GGA-PBEsol gives NbZr3O8 (space group I4/mmm) (at 3 GPa) a D(E) averaged from about 0.4 eV below to about 0.4 eV above EF of 0.330 states/eV per atom.
vdW-DF-cx gives Ta4WTiC6 (space group C2/m) (+2.4% biaxial strain in the (100) plane) a D(E) averaged from about 0.4 eV below to about 0.4 eV above EF of 0.339 states/eV per atom, an E_strained − E_unstrained of 23.31 meV/atom and a direction-averaged in-plane stress σip (positive for tension) of 14.08 GPa.
optB88-vdW gives TiMo2ReTe8 (space group P-6m2) (at 1 GPa) a D(E) averaged from about 0.4 eV below to about 0.4 eV above EF of 0.428 states/eV per atom.
GGA-PBEsol gives RuGe2 (space group Cmce) (+1% biaxial strain in the (001) plane) a D(E) averaged from about 0.4 eV below to about 0.4 eV above EF of 0.587 states/eV per atom, an E_strained − E_unstrained of 1.444 meV/atom and a direction-averaged in-plane stress σip (positive for tension) of 1.380 GPa.
r2SCAN+D3(BJ) gives Si5C7 (space group Cm) a D(E) averaged from about 0.4 eV below to about 0.4 eV above EF of 0.085 states/eV per atom.
r²SCAN gives La5Si5I3 (space group C2/m) a D(E) averaged from about 0.4 eV below to about 0.4 eV above EF of 0.345 states/eV per atom.
revPBE predicts that Co3PdSi8 (space group Pmmm) has a D(E) averaged from about 0.4 eV below to about 0.4 eV above EF of 0.281 states/eV per atom.
optB88-vdW predicts that Ba3RhNbO7 (space group I4mm) (remark: doubtful) has a D(E) averaged from about 0.4 eV below to about 0.4 eV above EF of 0.206 states/eV per atom.
BLYP gives Fe2Ga (space group Cmmm) (on the lattice of Fe2Sn) a D(E) averaged from about 0.4 eV below to about 0.4 eV above EF of 1.034 states/eV per atom and a maximum local spin moment of 2.080 μB.
r²SCAN predicts that HfV3Si8 (space group Amm2) (on the lattice of HfTi3Si8) has a D(E) averaged from about 0.4 eV below to about 0.4 eV above EF of 0.507 states/eV per atom.
SCAN predicts that Ti3MoSi8 (space group C222) has a D(E) averaged from about 0.4 eV below to about 0.4 eV above EF of 0.321 states/eV per atom.
r²SCAN gives TaMo2N3 (space group P-3m1) a D(E) averaged from about 0.4 eV below to about 0.4 eV above EF of 0.405 states/eV per atom.